r2SCAN-D4 run on copper bound at the boron site in silica of OFF topology with 3 Ge finished: N2 binding energy = 77.2 kJ mol⁻¹, CO2 binding energy = 45.3 kJ mol⁻¹, calculated density = 1.92 g/cm³, pore-limiting diameter (PLD) = 5.7 Å